ScTc2Be9 (space group P63/mmc)
functional: DFT-r2SCAN
calculated band gap: 0.00 eV

bismuth antimonide (space group R3m)
functional: r²SCAN+rVV10
calculated band gap: 0.00 eV

dicesium neptunyl tetrachloride (space group C2/m)
functional: DFT-HSE06
calculated band gap: 3.43 eV

Mn3AgO8 (space group C2/m)
functional: DFT-HSE06
calculated band gap: 0.90 eV

ScH2I3 (space group P63/mmc)
functional: r²SCAN+rVV10
calculated band gap: 1.31 eV

C6H16Ag2Br4N2 (space group P21/c)
functional: DFT-HSE06
calculated band gap: 4.06 eV

NiBa3Sb2O9 (space group P-3m1)
functional: DFT-HSE06
calculated band gap: 2.08 eV

Ta2PbCs2O7 (space group Imm2)
functional: DFT-HSE06
calculated band gap: 4.10 eV

Ca2Sr9Ba (space group P4/mmm)
functional: DFT-r2SCAN
calculated band gap: 0.00 eV

RbVO9S2 (space group P212121)
functional: DFT-HSE06
calculated band gap: 3.22 eV

FeMgAc2O6 (space group C2/m)
functional: DFT-HSE06
calculated band gap: 1.51 eV

clinopyroxene CaZnGe2O6 (space group C2/c)
functional: GW (G₀W₀@r²SCAN)
calculated band gap: 5.34 eV

ordered Mg0.5Cd0.5O (space group Pmmn)
functional: DFT-r2SCAN
calculated band gap: 1.71 eV

Cu2NiFe (space group Pmm2)
functional: DFT-HSE06
calculated band gap: 0.00 eV

GdBi3V4O16 (space group C222)
functional: DFT-HSE06
calculated band gap: 3.96 eV

C12H11ClN4O2Pd (space group C2/m)
functional: DFT-HSE06
calculated band gap: 2.38 eV

V2CrO5 (space group Cc)
functional: DFT-HSE06
calculated band gap: 1.82 eV

Cr5KTe8 (space group C2/m)
functional: DFT-HSE06
calculated band gap: 0.00 eV

Ga2GeTe (space group I-42d)
functional: GW (G₀W₀@r²SCAN)
calculated band gap: 1.18 eV

AcCdNa2F8 (space group Pmmm)
functional: DFT-HSE06
calculated band gap: 0.00 eV

BiCdS2Cl (space group Pnma)
functional: DFT-r2SCAN
calculated band gap: 2.34 eV

C5H6N2NiO6 (space group P-1)
functional: DFT-HSE06
calculated band gap: 4.60 eV

trigonal bismuth trifluoride
functional: GW (G₀W₀@r²SCAN)
calculated band gap: 7.95 eV

Au6La2Ba (space group P6/mmm)
functional: DFT-r2SCAN
calculated band gap: 0.00 eV

Rh6LaAs4 (space group P-6m2)
functional: DFT-r2SCAN
calculated band gap: 0.00 eV

C6H16I4N2Pb (space group P21/c)
functional: r²SCAN+rVV10
calculated band gap: 2.60 eV

Na2MnAsO7C (space group P21/m)
functional: DFT-HSE06
calculated band gap: 2.31 eV

Tl3CePm2S6 (space group C2/m)
functional: r²SCAN+rVV10
remark: 4f levels left out
calculated band gap: 0.91 eV

CuPS4 (space group C2/c)
functional: DFT-HSE06
calculated band gap: 1.71 eV

GdLiCs2Cl6 elpasolite
functional: DFT-HSE06
calculated band gap: 6.13 eV

AuSr8N2 (space group C2/m)
functional: r²SCAN+rVV10
calculated band gap: 0.00 eV

Nb2Te9 (space group P-1)
functional: DFT-HSE06
calculated band gap: 0.94 eV